First-principles data

* Sr2Rh4IrSb3 (P-4m2): DFT-r2SCAN hydrostatic bulk modulus 113 GPa
* AmSi2O2N2 (P1): DFT-r2SCAN energy above hull 0.0 meV/atom, cohesive energy 6.02 eV/atom, density 6.56 g/cm³, formation energy with spin-orbit coupling -2.158 eV/atom
* La8Zn (I4/mmm): DFT-r2SCAN width of hyperbolic range 0.00 eV, mean interband ε2 from 800 to 2500 nm 67
* Ca2MgPd5Zn2 (P4/mbm): DFT-r2SCAN mean Bader charge (Ca) 1.39 e, mean Bader charge (Mg) 1.54 e, mean Bader charge (Pd) -0.93 e, mean Bader charge (Zn) 0.17 e
* HfPo (P63/mmc): DFT-r2SCAN mean Bader basin volume (Hf) 18.4 Å³, mean Bader basin volume (Po) 32.4 Å³
* DyCuS2 (Pnma): DFT-r2SCAN distance to the next valence band 0.01 eV
* MgNiBr4 (R-3m): r2SCAN+U+rVV10 shifted to the HSE06 gap refractive index at 589 nm (across c) 2.03, refractive index at 589 nm (along c) 1.95
* CaC2O4·3H2O (P-1): r2SCAN+rVV10 bulk modulus 30 GPa